We ran r2SCAN on VAgAl2 (space group P4/mmm) and found that its enthalpy of formation is -0.16 eV atom⁻¹. We ran r2SCAN+SOC on a (11-20)-oriented surface of SnInAg (space group R3m) (5.0 Å film) (remark: doubtful) and found that its D(E) averaged from about 0.2 eV below to about 0.2 eV above E_F is 0.473 states/eV per atom. When BiPd6Mn (space group P4/mmm) is calculated with PBEsol, the D(E) averaged from about 0.4 eV below to about 0.4 eV above E_F is 0.675 states/eV per atom, the near-E_F spin polarization is 10.28 % and the maximum atom-resolved spin moment is 3.900 Bohr magnetons. We ran PBEsol+DMFT on the (100) surface of VGe2 (space group I4/mmm) (4.9 Å film) and found that its largest long-lived d-shell local moment in the paramagnetic state is 0.542 Bohr magnetons, its maximum equal-time d-shell moment is 1.981 Bohr magnetons and its QP mass enhancement is 1.415. When a neutral S vacancy (site 1 of 3) in Sn2K2S5 (space group C2/c) (36-atom cell) is calculated with RS-DDH, the theoretical largest energy gap near the Fermi level is 1.746 eV and the theoretical energy of the lowest unoccupied state relative to the highest occupied state is 1.746 eV. In the lab, undoped Sn2K2S5 (monoclinic, C2/c) shows a band gap of 2.36 eV. We ran HISS on the (11-20) surface of CdZn4Se2Te3 (space group R3m) (6.3 Å film) and found that its CBM depth below vacuum is 3.31 eV. We ran LDA on Se replacing P (site 4 of 7) in Al6BP7 (space group R3m) (1 in 21) and found that its theoretical largest energy gap near the Fermi level is 0.903 eV and its theoretical energy of the lowest unoccupied state relative to the highest occupied state is 0.000 eV. When zircon (ZrSiO4) is calculated with HSE06, the enthalpy of formation is -3.34 eV atom⁻¹. In the lab, it shows a formation enthalpy of -2033.4 kJ/mol (zircon, 298 K). We ran r2SCAN on Zn substituting for In (next to 4 Sb) in In5P2AsSb2 (space group F222) (1 in 15) and found that its substitutional energy is 0.36 eV. We ran r2SCAN+D3(BJ) on the (111) surface of Cu2P (space group Fm-3m) (12.5 Å film) and found that its γ_surf is 1.18 J/m^2. When a (110)-oriented surface of Ni5Cr (space group P4/mmm) (5.2 Å film) is calculated with r2SCAN (remark: doubtful), the D(E) averaged from about 0.2 eV below to about 0.2 eV above E_F is 1.323 states/eV per atom, the near-E_F spin polarization is -51.62 % and the maximum atom-resolved spin moment is 3.219 Bohr magnetons. We ran r2SCAN on a neutral Cu vacancy (6-fold site) in Ca3Cu7Zn2 (space group C2/m) (36-atom cell, from the pure elements) and found that its ΔE_f is 1.13 eV.